{"formula": "monolayer MoS₂ with an adsorbed Au_2 cluster", "case": "putative global minimum, unreacted with the surface", "xc": "rev-vdW-DF2", "remark": "the same calculation in r2SCAN+rVV10 missed its lab check", "E_b/n relative to isolated adatoms (positive = attractive) [eV]": 0.94, "energy required to detach a single atom from the cluster onto the bare surface as an isolated adatom [eV]": 1.89, "formation energy per atom relative to the bulk metal [eV]": 1.52, "E_b = (E_slab + n E_atom − E_cluster/slab)/n [eV]": 1.85}
{"formula": "Cu_6 on Si(111):CH₃, one CH₃ per outermost Si atom", "case": "putative global minimum, unreacted with the surface", "xc": "rev-vdW-DF2", "remark": "the same calculation in r2SCAN+rVV10 missed its lab check; an atom lies within the surface; includes the cost of raising sunken adatoms to the surface", "E_b/n relative to isolated adatoms (positive = attractive) [eV]": 0.24}
{"formula": "a 2-atom In cluster on bare TiN(100)", "case": "lowest form found, unreacted with the surface", "xc": "RPBE", "remark": "the same calculation in r2SCAN+rVV10 missed its lab check", "E_b/n relative to isolated adatoms (positive = attractive) [eV]": 0.36, "energy required to detach a single atom from the cluster onto the bare surface as an isolated adatom [eV]": 0.71, "E_b = (E_slab + n E_atom − E_cluster/slab)/n [eV]": 1.48}
{"formula": "Ag(111)-supported Ru2 cluster", "case": "putative global minimum, unreacted with the surface", "xc": "PBEsol", "remark": "the same calculation in r2SCAN+rVV10 missed its lab check", "E_b/n relative to isolated adatoms (positive = attractive) [eV]": 1.24, "energy required to detach a single atom from the cluster onto the bare surface as an isolated adatom [eV]": 2.48, "formation energy per atom relative to the bulk metal [eV]": 3.48, "E_b = (E_slab + n E_atom − E_cluster/slab)/n [eV]": 4.29}
{"formula": "a 4-atom Nb cluster on monolayer h-BN", "case": "lowest form found, unreacted with the surface", "xc": "r2SCAN+rVV10", "remark": "this method missed its lab check", "E_b/n relative to isolated adatoms (positive = attractive) [eV]": 2.65, "energy required to detach a single atom from the cluster onto the bare surface as an isolated adatom [eV]": 3.03, "formation energy per atom relative to the bulk metal [eV]": 3.18, "E_b = (E_slab + n E_atom − E_cluster/slab)/n [eV]": 3.58, "fragmentation energy into adsorbed clusters of 2 and 2 atoms [eV]": 4.41}
{"formula": "Ru_n cluster (n = 5) adsorbed on a 1T-phase HfS₂ monolayer", "case": "putative global minimum, unreacted with the surface", "xc": "PBEsol", "remark": "the same calculation in r2SCAN+rVV10 missed its lab check; a larger cell may hold a lower, longer shape; rests on an intact structure that is metastable against reacting with the surface", "E_b/n relative to isolated adatoms (positive = attractive) [eV]": 0.34, "energy required to detach a single atom from the cluster onto the bare surface as an isolated adatom [eV]": 0.51, "formation energy per atom relative to the bulk metal [eV]": 1.74, "E_b = (E_slab + n E_atom − E_cluster/slab)/n [eV]": 6.03}
{"formula": "Ru(0001)-supported Fe2 cluster", "case": "putative global minimum, unreacted with the surface", "xc": "r2SCAN+rVV10", "remark": "this method missed its lab check; its magnetic state differs between methods", "E_b/n relative to isolated adatoms (positive = attractive) [eV]": 0.03, "energy required to detach a single atom from the cluster onto the bare surface as an isolated adatom [eV]": 0.06, "formation energy per atom relative to the bulk metal [eV]": 0.49, "E_b = (E_slab + n E_atom − E_cluster/slab)/n [eV]": 4.40}
{"formula": "Rh5 cluster adsorbed on the bare theta-TaN(0001) surface with Ta termination", "case": "putative global minimum, unreacted with the surface", "xc": "RPBE", "remark": "the same calculation in r2SCAN+rVV10 missed its lab check; a larger cell may hold a lower, longer shape", "E_b/n relative to isolated adatoms (positive = attractive) [eV]": -0.13, "energy required to detach a single atom from the cluster onto the bare surface as an isolated adatom [eV]": -0.13, "formation energy per atom relative to the bulk metal [eV]": -1.09, "E_b = (E_slab + n E_atom − E_cluster/slab)/n [eV]": 6.07, "fragmentation energy into adsorbed clusters of 3 and 2 atoms [eV]": -0.09}
{"formula": "Ti(0001)-supported Bi3 cluster", "case": "putative global minimum, unreacted with the surface", "xc": "RPBE", "remark": "the same calculation in r2SCAN+rVV10 missed its lab check; the slab's magnetism may be an artefact", "E_b/n relative to isolated adatoms (positive = attractive) [eV]": 0.04, "energy required to detach a single atom from the cluster onto the bare surface as an isolated adatom [eV]": 0.06, "E_b = (E_slab + n E_atom − E_cluster/slab)/n [eV]": 3.64}
{"formula": "3-atom Rh nanocluster on adsorbate-free beta-Mo₂N(001)", "case": "putative global minimum, unreacted with the surface", "xc": "PBEsol", "remark": "the same calculation in r2SCAN+rVV10 missed its lab check; rests on an intact structure that is metastable against reacting with the surface", "E_b/n relative to isolated adatoms (positive = attractive) [eV]": -0.08, "energy required to detach a single atom from the cluster onto the bare surface as an isolated adatom [eV]": 0.38, "formation energy per atom relative to the bulk metal [eV]": 0.74, "E_b = (E_slab + n E_atom − E_cluster/slab)/n [eV]": 5.93}
{"formula": "Co(0001)-supported Cu4 cluster", "case": "putative global minimum, unreacted with the surface", "xc": "RPBE", "remark": "the same calculation in r2SCAN+rVV10 missed its lab check", "E_b/n relative to isolated adatoms (positive = attractive) [eV]": 0.22, "energy required to detach a single atom from the cluster onto the bare surface as an isolated adatom [eV]": 0.36, "formation energy per atom relative to the bulk metal [eV]": 0.30, "E_b = (E_slab + n E_atom − E_cluster/slab)/n [eV]": 2.74, "fragmentation energy into adsorbed clusters of 2 and 2 atoms [eV]": 0.55}
{"formula": "Rh(111)-supported Co6 cluster", "case": "putative global minimum, unreacted with the surface", "xc": "PBEsol", "remark": "the same calculation in r2SCAN+rVV10 missed its lab check", "E_b/n relative to isolated adatoms (positive = attractive) [eV]": 0.67, "energy required to detach a single atom from the cluster onto the bare surface as an isolated adatom [eV]": 0.97, "formation energy per atom relative to the bulk metal [eV]": 0.74, "E_b = (E_slab + n E_atom − E_cluster/slab)/n [eV]": 5.08, "fragmentation energy into adsorbed clusters of 4 and 2 atoms [eV]": 1.54, "fragmentation energy into adsorbed clusters of 3 and 3 atoms [eV]": 1.19}
{"formula": "magnesium cluster (n = 6) on a graphene support", "case": "putative global minimum, unreacted with the surface", "xc": "rev-vdW-DF2", "remark": "the same calculation in r2SCAN+rVV10 missed its lab check; a larger cell may hold a lower, longer shape", "E_b/n relative to isolated adatoms (positive = attractive) [eV]": 0.26, "energy required to detach a single atom from the cluster onto the bare surface as an isolated adatom [eV]": 0.45, "formation energy per atom relative to the bulk metal [eV]": 0.96, "E_b = (E_slab + n E_atom − E_cluster/slab)/n [eV]": 0.42, "fragmentation energy into adsorbed clusters of 4 and 2 atoms [eV]": 0.65, "fragmentation energy into adsorbed clusters of 3 and 3 atoms [eV]": 1.15}
{"formula": "a 4-atom Ni cluster on bare tetragonal W2N(001), of the β-Mo2N type", "case": "lowest form found, unreacted with the surface", "xc": "r2SCAN+rVV10", "remark": "this method missed its lab check; rests on an intact structure that is metastable against reacting with the surface; the slab's magnetism may be an artefact; the surface is metastable, as it has a lower form", "E_b/n relative to isolated adatoms (positive = attractive) [eV]": 0.02, "energy required to detach a single atom from the cluster onto the bare surface as an isolated adatom [eV]": -0.13, "formation energy per atom relative to the bulk metal [eV]": 0.34, "E_b = (E_slab + n E_atom − E_cluster/slab)/n [eV]": 4.51, "fragmentation energy into adsorbed clusters of 2 and 2 atoms [eV]": 0.77}
{"formula": "Cu_6 on clean monoclinic HfO₂(1̄11)", "case": "putative global minimum, unreacted with the surface", "xc": "PBEsol", "remark": "the same calculation in r2SCAN+rVV10 missed its lab check", "E_b/n relative to isolated adatoms (positive = attractive) [eV]": 1.40, "energy required to detach a single atom from the cluster onto the bare surface as an isolated adatom [eV]": 2.01, "formation energy per atom relative to the bulk metal [eV]": 1.21, "E_b = (E_slab + n E_atom − E_cluster/slab)/n [eV]": 2.86, "fragmentation energy into adsorbed clusters of 4 and 2 atoms [eV]": 1.74, "fragmentation energy into adsorbed clusters of 3 and 3 atoms [eV]": 2.58}
{"formula": "a 3-atom Ir cluster on α-cristobalite SiO2(101) with 4.9 NH2 per nm²", "case": "lowest form found, unreacted with the surface", "xc": "r2SCAN+rVV10", "remark": "this method missed its lab check; may include a change of the surface itself; the surface is metastable, as it has a lower form", "E_b/n relative to isolated adatoms (positive = attractive) [eV]": 0.90, "formation energy per atom relative to the bulk metal [eV]": 3.64, "E_b = (E_slab + n E_atom − E_cluster/slab)/n [eV]": 3.94}